Simulation summary

KMg4PAs2 (space group P4/mmm) (pressurized to 1 GPa) was studied in LDA, where its CBM effective mass equals 0.37 m_0.
Ag2SiTe3 (space group Cm) (+4.5% shear strain between [100] and [010]) was studied in HSE06, where its near-Fermi-level density of states (DOS, window half-width ≈ 0.4 eV) equals 0.250 states/eV per atom.
Within AM05, Ta3Zr3VBi2 (space group P-62m) is found to have a near-Fermi-level density of states (DOS, window half-width ≈ 0.2 eV) of 0.950 states/eV per atom.
Pt4Au2InGa (space group P4/mmm) was studied in PET-MAD-S 1.6 (machine-learned potential), where its lowest Γ-point phonon frequency excluding acoustic modes (imaginary reported as negative) equals 18.84 cm-1.
MgHgBeS3 (space group P3m1) was studied in PET-MAD-S 1.6+D3(BJ) (machine-learned potential), where its bulk elastic modulus equals 65 GPa.
Ta3SnC (space group Cmcm) was studied in PBEsol, where its atomic volume equals 15.8 Å³/atom.
Within WC, Mg2LuWO6 (space group R3) is found to have a near-Fermi-level density of states (DOS, window half-width ≈ 0.2 eV) of 0.762 states/eV per atom.
Within GAM, MgHg3S4 (space group R3m) (+4.5% biaxial strain in the (11-20) plane, other dimensions held) (remark: doubtful: the gap is so narrow that the bands may be crossed or inverted) is found to have a theoretical band-gap energy of 0.10 eV.
Ni2CoCuIn8 (space group P422) was studied in PBEsol, where its atomic volume equals 18.2 Å³/atom.
Co3Cu5 (space group P4/mmm) was studied in r²SCAN, where its ΔEf equals 0.12 eV per atom.
Ta3Nb2Fe (space group Cmmm) (opposite spins on successive (110) layers) was studied in HSE06, where its near-Fermi-level density of states (DOS, window half-width ≈ 0.4 eV) equals 0.883 states/eV per atom and its max. atomic spin moment ms equals 2.863 μ_B.
Measurements on MgO (periclase, Fm-3m) at ambient pressure find a density of 3.584 g/cm³ (single crystal, 298 K). Within HSE06, B2 MgO (pressurized to 8 GPa) is found to have a lattice constant a of 2.580 Å, a crystallographic density Dx of 3.899 g/cm^3, a mean NN distance of 2.234 Å, a shortest Mg–X distance (X in the first shell) of 2.234 Å, a longest Mg–X distance (X = first-shell neighbor) of 2.234 Å and a volume change of -4.473 %.
Within MGGAC, In2SnGeGa2Se6 (space group Amm2) ((001) biaxial strain, ε = +0.75%) is found to have a near-Fermi-level density of states (DOS, window half-width ≈ 0.4 eV) of 0.340 states/eV per atom.
Mg3Sn2ZnO6 (space group P4mm) (pressurized to 1.5 GPa) was studied in r²SCAN+D3(BJ), where its atomic volume equals 14.8 Å³/atom.
Within PET-MAD-S 1.6 (machine-learned potential), MgCd4S4Se (space group Imm2) (remark: without LO-TO splitting) is found to have a top zone-centre optical mode of 352 cm-1.
Rb2TlBr3 (space group Immm) was studied in r²SCAN, where its theoretical Eg^dir equals 4.199 eV.
YZnPSe (space group R-3m) (using the YZnPS cell parameters) was studied in r²SCAN+D3(BJ), where its theoretical Eg^dir equals 0.931 eV.
CsAuSe2 (space group P4/mbm) (pressurized to 1 GPa) was studied in r²SCAN, where its CBM effective mass equals 0.54 m_0.
Within r²SCAN, VTi2Si2C5 (space group P3m1) (using the NbTi2Si2C5 cell parameters) is found to have a stiffness matrix element C13 of 85.53 GPa, a stiffness matrix element C33 of 278.3 GPa, a stiffness matrix element C44 of 47.38 GPa, a max. atomic spin moment ms of 0.576 μ_B, a Poisson's ratio (Hill) of 0.295 and a longitudinal wave velocity of the polycrystalline aggregate of 8.438 km s⁻¹.
MnRhAu (space group P4/nmm) was studied in r²SCAN, where its near-Fermi-level density of states (DOS, window half-width ≈ 0.2 eV) equals 0.564 states/eV per atom, its spin polarization near EF equals 16.09 % and its max. atomic spin moment ms equals 4.028 μ_B.
Within LDA, hexagonal TaB2 is found to have a near-Fermi-level density of states (DOS, window half-width ≈ 0.2 eV) of 0.331 states/eV per atom and a mean Fermi velocity ⟨vF⟩ of 8.827 10⁵ m/s.
CaLaGdCu6 (space group P6/mmm) was studied in PET-OMat-S (machine-learned potential), where its bulk elastic modulus equals 61 GPa.
Mo4Ag (space group I4/m) was studied in HISS, where its atomic volume equals 15.7 Å³/atom.
Sc2InS (space group R-3m) was studied in MGGAC, where its near-Fermi-level density of states (DOS, window half-width ≈ 0.2 eV) equals 0.469 states/eV per atom and its mean Fermi velocity ⟨vF⟩ equals 4.466 10⁵ m/s.